Computed values

ordered Mg₀.₅Hg₀.₂₅Cd₀.₂₅Se (I4̄2m), (101) facet, a half layer of Se termination above Hg and, on the other side, a half layer of Se termination above Mg, Se and Cd; r2SCAN+rVV10; average surface energy 0.63 J/m^2; occupied surface-state energy relative to the VBM 0.95 eV; half the trace of the mean surface stress tensor (tensile positive) 0.0 N/m
monoclinic zirconium oxide (P2₁/c), vacancy–vacancy defect pair (V(O)–V(O)); HSE06 hybrid DFT (remark: another spin is within 0.1 eV); μ_spin(q = +2) 2 Bohr magnetons; μ_spin(q = -2) 0 Bohr magnetons
cesium tellurate (Cs₂TeO₄) (Pnma), (010) facet, O termination above Cs₂TeO₂; r2SCAN meta-GGA; surface energy σ 0.22 J/m^2
bixbyite yttrium(III) oxide, S-on-O substitution (S(O)), under the most favorable growth conditions for the defect; r2SCAN with HSE06 band edges (remark: further charges may be stable); E_form (E_F at midgap) 2.15 eV
vanadia (V₂O₅) (Pnma), (001) facet, a half layer of O termination above O, O, V, 2 O, V, V, 2 O, V, O, O, 2 O and O; r2SCAN+rVV10; displacement of surface oxygen atoms away from the middle of the slab -0.04 angstrom
InF3 (R-3c), (01-15) surface, ending in half a plane of In over F; r2SCAN meta-GGA; occupied surface-state energy relative to the VBM 2.12 eV; average surface stress (f_xx + f_yy)/2 (positive in tension) 0.4 N/m
α-yttrium sulfide fluoride, (100) facet, YSF termination above YSF, from the bulk band edges; r2SCAN meta-GGA; conduction band minimum below the vacuum level 4.04 eV
CdGeI₄ (C2/m); HSE06 hybrid DFT; calculated E_g (1L) 2.81 eV